First-principles data

an adlayer of CH on Rh(111), 1.01 nm² cell by RPBE//rev-vdW-DF2 -> ΔEf per adsorbate at 13.9 nm^-2 vs. CH₄(g) and H₂(g), mean 1.68 eV, ΔEf per adsorbate at 15.9 nm^-2 vs. CH₄(g) and H₂(g), mean 1.86 eV
NH* on Cu(111), 0.9 nm² cell by RPBE//rev-vdW-DF2 -> ΔEf per adsorbate at 1.1 nm^-2 vs. NH₃(g) and H₂(g), mean 1.18 eV, ΔEf per adsorbate at 4.4 nm^-2 vs. NH₃(g) and H₂(g), mean 1.18 eV
adsorbed layer of C atoms on Al-terminated Al₃Ta(110), 1.4 nm² cell by rev-vdW-DF2 (remark: not checked against measurements; the surface itself rearranges) -> ΔEf per adsorbate at 9.3 nm^-2 vs. CH₄(g) and H₂(g), mean 2.03 eV, ΔEf per adsorbate at 10.0 nm^-2 vs. CH₄(g) and H₂(g), mean 2.02 eV
an adlayer of atomic N on Co/Si-terminated CoSi(100), 1.17 nm² cell by RPBE//rev-vdW-DF2 (remark: not checked against measurements; lies above a mixture of thinner and denser layers in rev-vdW-DF2) -> ΔEf per adsorbate at 5.1 nm^-2 vs. N₂(g), mean 0.59 eV
CH adlayer on the Ni/Si-terminated NiSi(010) surface (b < a < c), 1.16 nm² cell by rev-vdW-DF2 (remark: not checked against measurements; the surface itself rearranges) -> ΔEf per adsorbate at 8.7 nm^-2 vs. CH₄(g) and H₂(g), mean 1.40 eV, ΔEf per adsorbate at 10.4 nm^-2 vs. CH₄(g) and H₂(g), mean 1.55 eV, ΔEf per adsorbate at 13.9 nm^-2 vs. CH₄(g) and H₂(g), mean 1.74 eV
F/C54-TiSi₂(111) adlayer system with atomic F on the Si termination, 1.36 nm² cell by r2SCAN+rVV10//rev-vdW-DF2 (remark: not checked against measurements; the surface itself rearranges) -> ΔEf per adsorbate at 4.4 nm^-2 vs. F₂(g), mean -4.16 eV, ΔEf per adsorbate at 6.6 nm^-2 vs. F₂(g), mean -4.13 eV, ΔEf per adsorbate at 8.8 nm^-2 vs. F₂(g), mean -4.15 eV
NiAl(100) slab with Al termination and an adsorbed layer of Al atoms, 1.0 nm² cell by r2SCAN+rVV10//rev-vdW-DF2 (remark: not checked against measurements; lies above a mixture of thinner and denser layers in rev-vdW-DF2) -> ΔEf per adsorbate at 10.0 nm^-2 vs. Al(s), mean -0.13 eV
N/γ-TiAl(110) (Al-terminated), 1.37 nm² cell by optB88-vdW//rev-vdW-DF2 (remark: not checked against measurements; the surface itself rearranges; lies above a mixture of thinner and denser layers in rev-vdW-DF2; may be far too high, as forms that rebuild the surface were set aside) -> ΔEf per adsorbate at 11.0 nm^-2 vs. N₂(g), mean -1.83 eV, ΔEf per adsorbate at 11.7 nm^-2 vs. N₂(g), mean -1.84 eV, ΔEf per adsorbate at 13.9 nm^-2 vs. N₂(g), mean -1.86 eV
O adatom layer on the (110) face of tungsten, 1.14 nm² cell by r2SCAN+rVV10//rev-vdW-DF2 (remark: the surface itself rearranges; lies above a mixture of thinner and denser layers in rev-vdW-DF2) -> ΔEf per adsorbate at 17.6 nm^-2 vs. O₂(g), mean -3.61 eV
SiCl* on Pt(111), 1.29 nm² cell by rev-vdW-DF2 (remark: the surface itself rearranges) -> average formation energy ΔE_form per adsorbed species at 4.7 adsorbates/nm², with gaseous SiH₄, HCl and H₂ as references -3.13 eV, average formation energy ΔE_form per adsorbed species at 7.8 adsorbates/nm², with gaseous SiH₄, HCl and H₂ as references -2.82 eV
atomic phosphorus adsorbed as a layer on Al/Co-terminated CoAl(110), 0.91 nm² cell by optB88-vdW//rev-vdW-DF2 (remark: not checked against measurements; lies above a mixture of thinner and denser layers in rev-vdW-DF2) -> ΔEf per adsorbate at 14.3 nm^-2 vs. PH₃(g) and H₂(g), mean -0.83 eV
CH₃C adlayer/ε-TaN(10-11) (N-terminated), 1.12 nm² cell by r2SCAN+rVV10//rev-vdW-DF2 (remark: not checked against measurements) -> ΔEf per adsorbate at 0.9 nm^-2 vs. CH₄(g) and H₂(g), mean 0.91 eV, ΔEf per adsorbate at 3.6 nm^-2 vs. CH₄(g) and H₂(g), mean 0.94 eV, ΔEf per adsorbate at 5.4 nm^-2 vs. CH₄(g) and H₂(g), mean 1.65 eV, ΔEf per adsorbate at 6.3 nm^-2 vs. CH₄(g) and H₂(g), mean 1.90 eV, ΔEf per adsorbate at 7.1 nm^-2 vs. CH₄(g) and H₂(g), mean 2.07 eV
atomic bromine adsorbed as a layer on N/Ti-terminated TiN(100), 1.07 nm² cell by optB88-vdW//rev-vdW-DF2 (remark: not checked against measurements) -> ΔEf per adsorbate at 7.5 nm^-2 vs. Br₂(g), mean -1.87 eV, ΔEf per adsorbate at 8.4 nm^-2 vs. Br₂(g), mean -1.76 eV, ΔEf per adsorbate at 9.3 nm^-2 vs. Br₂(g), mean -1.57 eV, ΔEf per adsorbate at 11.2 nm^-2 vs. Br₂(g), mean -1.28 eV
adsorbed layer of N atoms on Si-terminated TaSi₂(10-12), 1.53 nm² cell by RPBE//rev-vdW-DF2 (remark: not checked against measurements; the surface itself rearranges; at best metastable in rev-vdW-DF2; lies above a mixture of thinner and denser layers in rev-vdW-DF2; may be far too high, as forms that rebuild the surface were set aside) -> ΔEf per adsorbate at 11.1 nm^-2 vs. N₂(g), mean -0.39 eV, ΔEf per adsorbate at 13.8 nm^-2 vs. N₂(g), mean -0.25 eV
adlayer of NiCp on Ni(111), 1.32 nm² cell by RPBE//rev-vdW-DF2 (remark: not checked against measurements) -> mean formation energy per adsorbate at 0.8 per nm², against Ni(s), CH₄(g) and H₂(g) 6.38 eV, mean formation energy per adsorbate at 1.5 per nm², against Ni(s), CH₄(g) and H₂(g) 6.79 eV, mean formation energy per adsorbate at 3.0 per nm², against Ni(s), CH₄(g) and H₂(g) 6.83 eV, mean formation energy per adsorbate at 3.8 per nm², against Ni(s), CH₄(g) and H₂(g) 7.09 eV, mean formation energy per adsorbate at 4.5 per nm², against Ni(s), CH₄(g) and H₂(g) 7.58 eV, mean formation energy per adsorbate at 5.3 per nm², against Ni(s), CH₄(g) and H₂(g) 7.80 eV
pentane-2,4-dionate on the Ir(111) surface, 1.03 nm² cell, acac: acetylacetonate by RPBE//rev-vdW-DF2 (remark: not checked against measurements; at best metastable in rev-vdW-DF2; a forced packing, past saturation) -> average formation energy ΔE_form per adsorbed species at 4.8 adsorbates/nm², with gaseous CH₄, H₂O and H₂ as references 8.45 eV
an adlayer of atomic P on Ru/Si-terminated CsCl-type RuSi(110), 0.97 nm² cell by rev-vdW-DF2 (remark: not checked against measurements) -> ΔEf per adsorbate at 16.5 nm^-2 vs. PH₃(g) and H₂(g), mean -0.45 eV
adsorbed layer of C atoms on Al-terminated Al₃Ti(110), 1.4 nm² cell by r2SCAN+rVV10//rev-vdW-DF2 (remark: not checked against measurements) -> ΔEf per adsorbate at 0.7 nm^-2 vs. CH₄(g) and H₂(g), mean 2.34 eV
adlayer of atomic O on Ni-terminated δ-Ni₂Si(100) (axes b < a < c), 1.05 nm² cell by RPBE//rev-vdW-DF2 (remark: not checked against measurements; the surface itself rearranges; at best metastable in rev-vdW-DF2; may be far too high, as forms that rebuild the surface were set aside) -> ΔEf per adsorbate at 11.5 nm^-2 vs. O₂(g), mean -2.00 eV, ΔEf per adsorbate at 15.3 nm^-2 vs. O₂(g), mean -1.81 eV
adlayer of ScCp on Sc/Si-terminated ScSi(010) (axes c < a < b), 1.6 nm² cell by r2SCAN+rVV10//rev-vdW-DF2 (remark: not checked against measurements; lies above a mixture of thinner and denser layers in rev-vdW-DF2) -> mean formation energy per adsorbate at 1.9 per nm², against Sc(s), CH₄(g) and H₂(g) 4.53 eV
layer of H adatoms on Si-terminated RhSi (011) (MnP-type, axes b < a < c), 1.58 nm² cell by RPBE//rev-vdW-DF2 (remark: not checked against measurements) -> ΔEf per adsorbate at 0.6 nm^-2 vs. H₂(g), mean -0.22 eV, ΔEf per adsorbate at 7.6 nm^-2 vs. H₂(g), mean -0.20 eV, ΔEf per adsorbate at 10.1 nm^-2 vs. H₂(g), mean -0.21 eV, ΔEf per adsorbate at 12.6 nm^-2 vs. H₂(g), mean -0.11 eV, ΔEf per adsorbate at 15.2 nm^-2 vs. H₂(g), mean -0.05 eV, ΔEf per adsorbate at 17.7 nm^-2 vs. H₂(g), mean -0.02 eV
acac adlayer on mixed Al/Sc-terminated Al₃Sc(111), 1.16 nm² cell, acac: acetylacetonate by RPBE//rev-vdW-DF2 (remark: not checked against measurements) -> average formation energy ΔE_form per adsorbed species at 0.9 adsorbates/nm², with gaseous CH₄, H₂O and H₂ as references 5.31 eV, average formation energy ΔE_form per adsorbed species at 1.7 adsorbates/nm², with gaseous CH₄, H₂O and H₂ as references 5.31 eV, average formation energy ΔE_form per adsorbed species at 2.6 adsorbates/nm², with gaseous CH₄, H₂O and H₂ as references 5.56 eV
P adatom layer on the (110) face of molybdenum, 1.12 nm² cell by r2SCAN+rVV10//rev-vdW-DF2 (remark: at best metastable in rev-vdW-DF2) -> ΔEf per adsorbate at 16.9 nm^-2 vs. PH₃(g) and H₂(g), mean -1.06 eV
an adlayer of SiCl on Si-terminated tetragonal MoSi2(112), 1.24 nm² cell by r2SCAN+rVV10//rev-vdW-DF2 (remark: not checked against measurements; the surface itself rearranges; may be far too high, as forms that rebuild the surface were set aside) -> average formation energy ΔE_form per adsorbed species at 4.8 adsorbates/nm², with gaseous SiH₄, HCl and H₂ as references -1.22 eV, average formation energy ΔE_form per adsorbed species at 6.5 adsorbates/nm², with gaseous SiH₄, HCl and H₂ as references -1.19 eV
layer of I adatoms on the Si-terminated (112) surface of tetragonal WSi₂, 1.24 nm² cell by rev-vdW-DF2 (remark: not checked against measurements; the surface itself rearranges) -> ΔEf per adsorbate at 5.6 nm^-2 vs. I2(g), mean -1.41 eV, ΔEf per adsorbate at 6.4 nm^-2 vs. I2(g), mean -1.29 eV, ΔEf per adsorbate at 7.2 nm^-2 vs. I2(g), mean -1.20 eV, ΔEf per adsorbate at 8.0 nm^-2 vs. I2(g), mean -1.08 eV, ΔEf per adsorbate at 8.8 nm^-2 vs. I2(g), mean -0.89 eV, ΔEf per adsorbate at 9.6 nm^-2 vs. I2(g), mean -0.73 eV
cyclopentadienyl on CoSi₂(110) with mixed Co–Si termination, 1.62 nm² cell by rev-vdW-DF2 (remark: not checked against measurements) -> ΔEf per adsorbate at 0.6 nm^-2 vs. CH₄(g) and H₂(g), mean 5.06 eV, ΔEf per adsorbate at 1.2 nm^-2 vs. CH₄(g) and H₂(g), mean 4.88 eV, ΔEf per adsorbate at 1.9 nm^-2 vs. CH₄(g) and H₂(g), mean 4.90 eV, ΔEf per adsorbate at 2.5 nm^-2 vs. CH₄(g) and H₂(g), mean 5.03 eV, ΔEf per adsorbate at 3.7 nm^-2 vs. CH₄(g) and H₂(g), mean 5.46 eV, ΔEf per adsorbate at 4.9 nm^-2 vs. CH₄(g) and H₂(g), mean 5.78 eV
adlayer of acac on Si-terminated NiSi2(111), 1.15 nm² cell, acac: acetylacetonate by rev-vdW-DF2 (remark: not checked against measurements; the surface itself rearranges; a forced packing, past saturation) -> average formation energy ΔE_form per adsorbed species at 6.1 adsorbates/nm², with gaseous CH₄, H₂O and H₂ as references 5.31 eV
SiH₃* on Ru(10-15), 1.35 nm² cell by r2SCAN+rVV10//rev-vdW-DF2 (remark: at best metastable in rev-vdW-DF2) -> ΔEf per adsorbate at 0.7 nm^-2 vs. SiH₄(g) and H₂(g), mean -2.77 eV, ΔEf per adsorbate at 5.2 nm^-2 vs. SiH₄(g) and H₂(g), mean -2.58 eV, ΔEf per adsorbate at 5.9 nm^-2 vs. SiH₄(g) and H₂(g), mean -2.55 eV
adlayer of Cp on Si-terminated TiSi(210) (axes b < c < a), 1.95 nm² cell by RPBE//rev-vdW-DF2 (remark: not checked against measurements; a forced packing, past saturation) -> ΔEf per adsorbate at 4.6 nm^-2 vs. CH₄(g) and H₂(g), mean 7.47 eV
an adlayer of atomic N on Si-terminated Mo5Si3(110), 1.01 nm² cell by optB88-vdW//rev-vdW-DF2 (remark: not checked against measurements; the surface itself rearranges; lies above a mixture of thinner and denser layers in rev-vdW-DF2) -> ΔEf per adsorbate at 9.9 nm^-2 vs. N₂(g), mean -0.56 eV, ΔEf per adsorbate at 11.9 nm^-2 vs. N₂(g), mean -0.71 eV, ΔEf per adsorbate at 13.9 nm^-2 vs. N₂(g), mean -0.78 eV, ΔEf per adsorbate at 16.9 nm^-2 vs. N₂(g), mean -0.68 eV
CH₃CH(CH₂)CH₃(ads) on RhAl(110), mixed Al–Rh termination, 1.01 nm² cell by RPBE//rev-vdW-DF2 (remark: not checked against measurements; the surface itself rearranges; at best metastable in rev-vdW-DF2; a forced packing, past saturation) -> ΔEf per adsorbate at 7.9 nm^-2 vs. CH₄(g) and H₂(g), mean 7.00 eV
atomic hydrogen overlayer on ZrSi₂(021) (Si termination, c < a < b), 0.92 nm² cell by optB88-vdW//rev-vdW-DF2 (remark: not checked against measurements; the surface itself rearranges) -> ΔEf per adsorbate at 10.9 nm^-2 vs. H₂(g), mean -0.22 eV, ΔEf per adsorbate at 15.3 nm^-2 vs. H₂(g), mean -0.16 eV, ΔEf per adsorbate at 22.9 nm^-2 vs. H₂(g), mean -0.07 eV